Computed values

amorphous ternary oxide containing indium and gallium in a mole ratio of 2 to 1, O atom (bonded to 2 In and 1 Ga; 3.76 Å from the defect) at interstitial H (charge -1; as H on metal; nearest metals In at 1.8 Å, In at 1.8 Å, Ga at 3.0 Å, Ga at 3.1 Å and In at 3.3 Å) by r²SCAN (remark: such values missed their lab check; a learned potential made the glass; usually not the lowest form at this charge) => ¹⁷O quadrupolar coupling constant C_Q 3.05 MHz, η$_Q$ 0.66
amorphous ternary oxide containing gallium and zinc in a mole ratio of 2 to 1, O atom (bonded to 3 Ga and 1 Zn; 2.77 Å from the defect) at an O vacancy (charge +2; the missing O was bonded to 3 Ga and 1 Zn; nearest metals Ga at 2.4 Å, Ga at 2.4 Å, Ga at 2.5 Å, Zn at 2.7 Å and Zn at 3.0 Å) by LAK on r2SCAN geometries (remark: such values missed their lab check; a learned potential made the glass; includes a lasting rearrangement of the glass) => ¹⁷O quadrupolar coupling constant C_Q 3.56 MHz
amorphous ternary oxide containing gallium and zinc in a mole ratio of 5 to 1, O atom (bonded to 2 Ga and 1 Zn; 2.40 Å from the defect) at an O vacancy holding one H (charge -1; as H on metal; the missing O was bonded to 3 Ga and 1 Zn; nearest metals Ga at 1.6 Å, Ga at 1.7 Å, Ga at 2.3 Å, Zn at 2.6 Å and Ga at 3.4 Å) by LAK on r2SCAN geometries (remark: such values missed their lab check; a learned potential made the glass; metals trap two of the electrons) => ¹⁷O quadrupolar coupling constant C_Q 4.46 MHz
In$_2$O$_3$ (amorphous), O atom (bonded to 4 In at 2.16 to 2.24 Å), defect-free, quenched sample 5 by r2SCAN with semicore states (remark: such values missed their lab check; a learned potential made the glass) => ¹⁷O quadrupolar coupling constant C_Q 2.03 MHz
non-crystalline In–Ga–Zn oxide with [In]:[Ga]:[Zn] = 1:3:2, O atom (bonded to 1 In, 2 Ga and 1 Zn; to 1 In and 2 Ga without the defect; 3.35 Å from the defect) at an O vacancy (charge 0; the missing O was bonded to 1 In and 2 Zn; nearest metals Zn at 1.8 Å, In at 1.8 Å, Zn at 1.8 Å, In at 3.4 Å and In at 3.4 Å) by r²SCAN (remark: such values missed their lab check; a learned potential made the glass) => ¹⁷O quadrupolar coupling constant C_Q -3.30 MHz, η$_Q$ 0.20
amorphous In-Zn oxide (In:Zn = 5:1), O atom (bonded to 4 In; 3.92 Å from the defect) at an O vacancy (charge +2; the missing O was bonded to 4 In; nearest metals In at 2.3 Å, In at 2.7 Å, In at 2.7 Å, In at 2.9 Å and In at 3.5 Å) by LAK on r2SCAN geometries (remark: such values missed their lab check; a learned potential made the glass; includes a lasting rearrangement of the glass) => ¹⁷O quadrupolar coupling constant C_Q -2.03 MHz
non-crystalline In–Ga–Zn oxide with [In]:[Ga]:[Zn] = 3:1:2, O atom (bonded to 2 In and 1 Ga; 3.56 Å from the defect) at an O vacancy holding one H (charge -1; as H on metal; the missing O was bonded to 1 In and 3 Zn; nearest metals Zn at 1.7 Å, Zn at 1.9 Å, In at 2.0 Å, Zn at 2.1 Å and Zn at 3.3 Å) by LAK on r2SCAN geometries (remark: such values missed their lab check; a learned potential made the glass; it may ionize in a larger cell; metals trap two of the electrons, and in HSE06 such forms are almost never as stable as charge +1) => ¹⁷O quadrupolar coupling constant C_Q 4.60 MHz
amorphous In-Ga-Zn oxide (In:Ga:Zn = 1:4:1), O atom (bonded to 1 In, 1 Ga and 1 Zn at 1.84 to 2.26 Å), defect-free, quenched sample 5 by LAK on r2SCAN geometries (remark: such values missed their lab check; a learned potential made the glass) => ¹⁷O quadrupolar coupling constant C_Q 4.84 MHz
amorphous In-Ga oxide (In:Ga = 3:1), O atom (bonded to 4 In; 3.82 Å from the defect) at interstitial H (charge -1; as a hydroxyl; nearest metals In at 2.6 Å, In at 2.6 Å, In at 3.0 Å, In at 3.0 Å and Ga at 3.2 Å) by HSE06 on r2SCAN geometries (remark: such values missed their lab check; a learned potential made the glass; it may ionize in a larger cell; metals trap two of the electrons, and in HSE06 such forms are almost never as stable as charge +1; includes a lasting rearrangement of the glass) => ¹⁷O quadrupolar coupling constant C_Q -1.27 MHz
amorphous Ga2O3, O atom (bonded to 3 Ga at 1.82 to 1.98 Å) (the higher in coupling of 2 such), defect-free, quenched sample 5 by LAK on r2SCAN geometries (remark: such values missed their lab check; a learned potential made the glass; the sign means little, as η is near 1) => ¹⁷O quadrupolar coupling constant C_Q 4.91 MHz
non-crystalline In–Ga–Zn oxide with [In]:[Ga]:[Zn] = 3:2:1, O atom (bonded to 3 Ga; 3.07 Å from the defect) at an O vacancy (charge 0; the missing O was bonded to 1 In, 1 Ga and 1 Zn; nearest metals Zn at 2.1 Å, In at 2.3 Å, Ga at 2.5 Å, Ga at 2.6 Å and Zn at 3.2 Å) by LAK on r2SCAN geometries (remark: such values missed their lab check; a learned potential made the glass) => ¹⁷O quadrupolar coupling constant C_Q 5.32 MHz
non-crystalline In–Ga–Zn oxide with [In]:[Ga]:[Zn] = 3:1:1, O atom (bonded to 4 In; 3.98 Å from the defect) at an O vacancy (charge 0; the missing O was bonded to 2 In and 2 Zn; nearest metals Zn at 1.6 Å, Zn at 1.8 Å, In at 1.8 Å, In at 2.5 Å and Zn at 3.7 Å) by r²SCAN (remark: such values missed their lab check; a learned potential made the glass) => ¹⁷O quadrupolar coupling constant C_Q 2.65 MHz, η$_Q$ 0.38
amorphous ternary oxide containing indium and zinc in a mole ratio of 1 to 5, O atom (of a hydroxyl; neighbours Zn at 1.97 Å (which has 4 O), Zn at 2.01 Å (4 O), Zn at 2.02 Å (4 O); H at 1.032 Å; 1.03 Å from the defect) at interstitial H (charge +1; as a hydroxyl; nearest metals Zn at 2.3 Å, Zn at 2.3 Å, Zn at 2.6 Å, Zn at 2.6 Å and Zn at 2.7 Å) by HSE06 on r2SCAN geometries (remark: such values missed their lab check; a learned potential made the glass) => ¹⁷O quadrupolar coupling constant C_Q 3.37 MHz, η$_Q$ 0.69
reduced-density amorphous InGaZnO$_4$ (ρ = 4.75 g cm⁻³), O atom (neighbours Ga at 1.82 Å (which has 4 O), Ga at 1.85 Å (4 O), In at 2.15 Å (5 O); 3.75 Å from the defect) at an O vacancy (charge +2; the missing O was bonded to 1 In, 1 Ga and 2 Zn; nearest metals Zn at 1.9 Å, Ga at 2.2 Å, In at 2.6 Å, Zn at 2.7 Å and Zn at 3.0 Å) by LAK on r2SCAN geometries (remark: such values missed their lab check; a learned potential made the glass; includes a lasting rearrangement of the glass; the sign means little, as η is near 1) => ¹⁷O quadrupolar coupling constant C_Q 4.26 MHz, η$_Q$ 0.93
amorphous ternary oxide containing indium and gallium in a mole ratio of 1 to 2, O atom (bonded to 1 In and 3 Ga; 2.75 Å from the defect) at an O vacancy (charge +2; the missing O was bonded to 1 In and 2 Ga; nearest metals In at 2.4 Å, Ga at 2.5 Å, Ga at 2.6 Å, Ga at 2.8 Å and Ga at 3.2 Å) by LAK on r2SCAN geometries (remark: such values missed their lab check; a learned potential made the glass; includes a lasting rearrangement of the glass) => ¹⁷O quadrupolar coupling constant C_Q 3.62 MHz
non-crystalline In–Ga–Zn oxide with [In]:[Ga]:[Zn] = 2:1:3, O atom (bonded to 2 In, 1 Ga and 1 Zn; to 1 In, 1 Ga and 1 Zn without the defect; 2.33 Å from the defect) at an O vacancy with one H 2.2 Å away (charge -1; as H on metal; the missing O was bonded to 1 Ga and 2 Zn; the metals nearest to the vacant site are In at 1.6 Å, In at 1.8 Å, Ga at 2.5 Å, Zn at 2.6 Å and Zn at 3.2 Å) by LAK on r2SCAN geometries (remark: such values missed their lab check; a learned potential made the glass; the structure isn't a minimum in HSE06; metals trap two of the electrons, and in HSE06 such forms are almost never as stable as charge +1; includes a lasting rearrangement of the glass) => ¹⁷O quadrupolar coupling constant C_Q 2.05 MHz
non-crystalline In–Ga–Zn oxide with [In]:[Ga]:[Zn] = 5:1:6, O atom (bonded to 1 In, 1 Ga and 2 Zn; 3.38 Å from the defect) at an O vacancy holding one H (charge -1; as H on metal; the missing O was bonded to 4 Zn; nearest metals Zn at 1.8 Å, Zn at 1.9 Å, Zn at 2.1 Å, Zn at 2.1 Å and Ga at 3.5 Å) by r²SCAN (remark: such values missed their lab check; a learned potential made the glass; it may ionize in a larger cell; metals trap two of the electrons, and in HSE06 such forms are almost never as stable as charge +1) => ¹⁷O quadrupolar coupling constant C_Q -1.44 MHz, η$_Q$ 0.71
non-crystalline In–Ga–Zn oxide with [In]:[Ga]:[Zn] = 2:3:1, O atom (bonded to 3 Ga at 1.85 to 1.95 Å), defect-free, quenched sample 8 by LAK on r2SCAN geometries (remark: such values missed their lab check; a learned potential made the glass) => ¹⁷O quadrupolar coupling constant C_Q 6.00 MHz
amorphous ternary oxide containing gallium and zinc in a mole ratio of 1 to 1, O atom (bonded to 2 Ga and 1 Zn at 1.83 to 1.98 Å) (the higher in coupling of 2 such), defect-free, quenched sample 6 by LAK on r2SCAN geometries (remark: such values missed their lab check; a learned potential made the glass) => ¹⁷O quadrupolar coupling constant C_Q 4.54 MHz
amorphous Ga-Zn oxide (Ga:Zn = 1:2), O atom (bonded to 2 Ga and 2 Zn; to 1 Ga and 2 Zn without the defect; 2.61 Å from the defect) at interstitial H (charge -1; as H on metal; nearest metals Zn at 1.7 Å, Ga at 1.7 Å, Zn at 2.7 Å, Zn at 3.0 Å and Zn at 3.1 Å) by HSE06 on r2SCAN geometries (remark: such values missed their lab check; a learned potential made the glass; usually not the lowest form at this charge) => ¹⁷O quadrupolar coupling constant C_Q 0.76 MHz
non-crystalline In–Ga–Zn oxide with [In]:[Ga]:[Zn] = 1:2:1, O atom (bonded to 3 Ga; to 3 Ga and 1 Zn without the defect; 3.85 Å from the defect) at an O vacancy with one H 3.3 Å away (charge -1; as H on metal; the missing O was bonded to 2 Ga and 1 Zn; the metals nearest to the vacant site are In at 1.5 Å, Ga at 1.8 Å, Zn at 2.1 Å, In at 3.2 Å and Ga at 3.3 Å) by r²SCAN (remark: such values missed their lab check; a learned potential made the glass; metals trap two of the electrons, and in HSE06 such forms are almost never as stable as charge +1) => ¹⁷O quadrupolar coupling constant C_Q 3.88 MHz, η$_Q$ 0.03
amorphous In-Ga oxide (In:Ga = 1:1), O atom (bonded to 2 In and 1 Ga; 3.12 Å from the defect) at an O vacancy (charge 0; the missing O was bonded to 1 In and 2 Ga; nearest metals Ga at 1.5 Å, In at 1.6 Å, Ga at 2.6 Å, Ga at 3.3 Å and In at 3.4 Å) by LAK on r2SCAN geometries (remark: such values missed their lab check; a learned potential made the glass) => ¹⁷O quadrupolar coupling constant C_Q 4.68 MHz
amorphous Ga-Zn oxide (Ga:Zn = 1:5), O atom (bonded to 2 Ga and 2 Zn; 2.88 Å from the defect) at an O vacancy (charge 0; the missing O was bonded to 1 Ga and 2 Zn; nearest metals Zn at 1.6 Å, Zn at 1.6 Å, Ga at 1.6 Å, Zn at 3.2 Å and Zn at 3.4 Å) by r²SCAN (remark: such values missed their lab check; a learned potential made the glass; the sign means little, as η is near 1) => ¹⁷O quadrupolar coupling constant C_Q 3.85 MHz, η$_Q$ 0.91
amorphous ternary oxide containing indium and gallium in a mole ratio of 1 to 5, O atom (bonded to 1 In and 2 Ga; 3.04 Å from the defect) (the lower in coupling of 2 such) at an O vacancy holding one H (charge -1; as H on metal; the missing O was bonded to 1 In and 2 Ga; nearest metals Ga at 1.4 Å, Ga at 1.6 Å, In at 2.4 Å, Ga at 2.8 Å and Ga at 3.4 Å) by HSE06 on r2SCAN geometries (remark: such values missed their lab check; a learned potential made the glass; metals trap two of the electrons, and in HSE06 such forms are almost never as stable as charge +1) => ¹⁷O quadrupolar coupling constant C_Q 4.48 MHz